DFT results

Formula & Case & Theory & Remark & net Pt growth per cycle at 400 °C [atoms/nm²] & net Si growth per cycle at 400 °C [atoms/nm²] \\
\hline
two-step thermal ALD of PtSi on the Si termination of PtSi(011) (axis convention b < a < c) with the Pt(PF3)4 half-cycle followed by the SiH3N(CH3)2 half-cycle & doses: 10 Pa for 2 s then 100 Pa for 10 s, with 5 s purges & a mean-field microkinetic model on rev-vdW-DF2 (worse than guessing on published processes) & this model missed its lab check; growth from the precursor alone may be false; saturation is unsure, as dense layers rebuild the surface; no growth of PtSi, with solid C favoured; that may be false, as this functional puts deposition too far uphill & 0.00 & 0.00 \\